First-principles data

formula	space group	theory	volume [Å³/atom]
Au2ZnSiS2Te2	C2	r2SCAN	26.6